First-principles data

Q: What does PBE give for KNaLi2Se2 (space group P4mm, No. 99) (+2% equibiaxial strain in (001))?
A: The unit-cell parameter a is 4.453 Å, the length of lattice vector c is 7.026 Å, the mass per unit volume is 2.788 g/cm^3, the nearest-neighbor distance averaged over all atoms is 2.826 Å and the shortest Na–neighbor distance in the first coordination shell is 3.224 Å.

Q: What does PBEsol give for AlSb (space group F-43m, No. 216)?
A: The unit-cell parameter a is 6.168 Å, the mass per unit volume is 4.210 g/cm^3, the nearest-neighbor distance averaged over all atoms is 2.671 Å, the shortest Al–neighbor distance in the first coordination shell is 2.671 Å and the maximum distance from Al to its first-shell neighbors is 2.671 Å.
Experiment gives AlSb (F-43m) a = 6.11 Å (zincblende) and a density of 4.18 g/cm³ (solid at its melting point).

Q: What does PBEsol give for Pt3NiGe2Si2 (space group Pm, No. 6) (-4.5% equibiaxial strain in (001))?
A: The unit-cell parameter a is 5.325 Å, the cell length b is 3.394 Å, the length of lattice vector c is 6.273 Å, the mass per unit volume is 12.38 g/cm^3, the nearest-neighbor distance averaged over all atoms is 2.399 Å and the shortest Pt–neighbor distance in the first coordination shell is 2.387 Å.

Task: estimate the PBEsol result for Ge2ZrNbO6 (space group Pmm2, No. 25) (at a pressure of 3 GPa).
Answer: unit-cell parameter a 3.940 Å, cell length b 7.916 Å, length of lattice vector c 4.198 Å, mass per unit volume 5.395 g/cm^3, nearest-neighbor distance averaged over all atoms 1.982 Å and average Nb-site bond length (5 nearest neighbors) 1.970 Å